Simulation summary

MoCrO6 (space group P4/mbm, No. 127)
functional: r2SCAN+rVV10
calculated band gap: 0.0 eV